r2SCAN predicts that tetragonal Ir6CrMo in P4/mmm has an electron occupation of the 4d subshell per molybdenum atom of 5.1, a barycentre of the filled part of the Mo 4d band referenced to the Fermi energy of -3.69 eV, an electron occupation of the 3d subshell per chromium atom of 4.9, a barycentre of the filled part of the Cr 3d band referenced to the Fermi energy of -2.41 eV, an electron occupation of the 5d subshell per iridium atom of 7.8 and a barycentre of the filled part of the Ir 5d band referenced to the Fermi energy of -3.74 eV. r2SCAN+U gives trigonal Fe2CeSr3O9 in P-3m1 an electron occupation of the 2p subshell per oxygen atom of 5.0 and a barycentre of the filled part of the O 2p band referenced to the Fermi energy of -2.62 eV. r2SCAN+rVV10 predicts that monoclinic C8H8CuN10O4 in P21/c has an electron occupation of the 3d subshell per copper atom of 9.2, a VBM-referenced center of mass of the occupied Cu 3d partial DOS of -2.08 eV, an electron occupation of the 2p subshell per carbon atom of 2.5, a VBM-referenced center of mass of the occupied C 2p partial DOS of -4.64 eV, an electron occupation of the 2p subshell per oxygen atom of 4.4 and a VBM-referenced center of mass of the occupied O 2p partial DOS of -3.62 eV. r2SCAN gives cubic GaCuIrRh in F-43m an electron occupation of the 4d subshell per rhodium atom of 8.4, a barycentre of the filled part of the Rh 4d band referenced to the Fermi energy of -2.40 eV, an electron occupation of the 5d subshell per iridium atom of 8.1, a barycentre of the filled part of the Ir 5d band referenced to the Fermi energy of -2.63 eV, an electron occupation of the 3d subshell per copper atom of 9.7 and a barycentre of the filled part of the Cu 3d band referenced to the Fermi energy of -2.59 eV. r2SCAN gives o-MAX AlMo2ScC2 an electron occupation of the 3d subshell per scandium atom of 1.9, an electron occupation of the 4d subshell per molybdenum atom of 5.1, a barycentre of the filled part of the Mo 4d band referenced to the Fermi energy of -3.27 eV, an electron occupation of the 3p subshell per aluminum atom of 2.1, a barycentre of the filled part of the Al 3p band referenced to the Fermi energy of -3.57 eV and an electron occupation of the 2p subshell per carbon atom of 3.2. r2SCAN+rVV10 predicts that tetragonal PdHgCs2Cl6 in I4/mmm has an electron occupation of the 5p subshell per cesium atom of 6.0, a VBM-referenced center of mass of the occupied Cs 5p partial DOS of -7.19 eV, an electron occupation of the 5d subshell per mercury atom of 9.9, a VBM-referenced center of mass of the occupied Hg 5d partial DOS of -6.59 eV, an electron occupation of the 4d subshell per palladium atom of 8.7 and a VBM-referenced center of mass of the occupied Pd 4d partial DOS of -1.90 eV. r2SCAN predicts that Sr4AgIn in C2/c has an electron occupation of the 4d subshell per silver atom of 9.9, a barycentre of the filled part of the Ag 4d band referenced to the Fermi energy of -5.00 eV, an electron occupation of the 5s subshell per indium atom of 1.7, a barycentre of the filled part of the In 5s band referenced to the Fermi energy of -5.16 eV, an electron occupation of the 5p subshell per indium atom of 3.7 and a barycentre of the filled part of the In 5p band referenced to the Fermi energy of -0.95 eV. r2SCAN gives LaNiAu2 in Cmcm an electron occupation of the 5d subshell per gold atom of 9.6 and a barycentre of the filled part of the Au 5d band referenced to the Fermi energy of -4.74 eV. r2SCAN predicts that orthorhombic Ru4Zr3P4 in Immm has an electron occupation of the 4d subshell per zirconium atom of 3.1, a barycentre of the filled part of the Zr 4d band referenced to the Fermi energy of -3.00 eV, an electron occupation of the 4d subshell per ruthenium atom of 7.3, a barycentre of the filled part of the Ru 4d band referenced to the Fermi energy of -2.99 eV, an electron occupation of the 3p subshell per phosphorus atom of 3.5 and a barycentre of the filled part of the P 3p band referenced to the Fermi energy of -5.12 eV. r2SCAN+rVV10 predicts that KDySiSe4 in P21 has an electron occupation of the 3p subshell per potassium atom of 6.0, a VBM-referenced center of mass of the occupied K 3p partial DOS of -13.25 eV, an electron occupation of the 5d subshell per dysprosium atom of 1.8, an electron occupation of the 3p subshell per silicon atom of 2.3, an electron occupation of the 4p subshell per selenium atom of 4.7 and a VBM-referenced center of mass of the occupied Se 4p partial DOS of -1.90 eV. r2SCAN+rVV10 gives monoclinic Bi3La6As2Se in C2/m an electron occupation of the 5d subshell per lanthanum atom of 2.0, an electron occupation of the 4f subshell per lanthanum atom of 0.2, a barycentre of the filled part of the La 4f band referenced to the Fermi energy of -1.78 eV, an electron occupation of the 6s subshell per bismuth atom of 1.6, a barycentre of the filled part of the Bi 6s band referenced to the Fermi energy of -10.54 eV and an electron occupation of the 6p subshell per bismuth atom of 3.7. r2SCAN+rVV10 gives La4SnPSe2 in P2/m an electron occupation of the 5d subshell per lanthanum atom of 2.0, an electron occupation of the 4f subshell per lanthanum atom of 0.2, a barycentre of the filled part of the La 4f band referenced to the Fermi energy of -2.04 eV, an electron occupation of the 5s subshell per tin atom of 1.3, a barycentre of the filled part of the Sn 5s band referenced to the Fermi energy of -6.83 eV and an electron occupation of the 5p subshell per tin atom of 2.9. r2SCAN predicts that monoclinic Al11RuLa in C2/m has an electron occupation of the 5d subshell per lanthanum atom of 2.4, a barycentre of the filled part of the La 5d band referenced to the Fermi energy of -2.72 eV, an electron occupation of the 4f subshell per lanthanum atom of 0.2, a barycentre of the filled part of the La 4f band referenced to the Fermi energy of -1.34 eV, an electron occupation of the 4d subshell per ruthenium atom of 7.7 and a barycentre of the filled part of the Ru 4d band referenced to the Fermi energy of -2.89 eV. r2SCAN+U gives monoclinic Np3YK4O12 in C2/m an electron occupation of the 5f subshell per neptunium atom of 3.6, a VBM-referenced center of mass of the occupied Np 5f partial DOS of -2.09 eV, an electron occupation of the 2p subshell per oxygen atom of 4.7 and a VBM-referenced center of mass of the occupied O 2p partial DOS of -2.85 eV. r2SCAN gives tetragonal Ga2Ir2Sr in P4/nmm an electron occupation of the 5d subshell per iridium atom of 8.3, a barycentre of the filled part of the Ir 5d band referenced to the Fermi energy of -2.33 eV, an electron occupation of the 4s subshell per gallium atom of 1.2, a barycentre of the filled part of the Ga 4s band referenced to the Fermi energy of -6.88 eV, an electron occupation of the 4p subshell per gallium atom of 2.2 and a barycentre of the filled part of the Ga 4p band referenced to the Fermi energy of -3.29 eV. r2SCAN+U predicts that Cs3V4O8(TeO3)2Cl in Pnnm has an electron occupation of the 5p subshell per tellurium atom of 1.9, a VBM-referenced center of mass of the occupied Te 5p partial DOS of -5.35 eV, an electron occupation of the 3p subshell per chlorine atom of 5.7, a VBM-referenced center of mass of the occupied Cl 3p partial DOS of -1.91 eV, an electron occupation of the 2p subshell per oxygen atom of 4.9 and a VBM-referenced center of mass of the occupied O 2p partial DOS of -3.75 eV.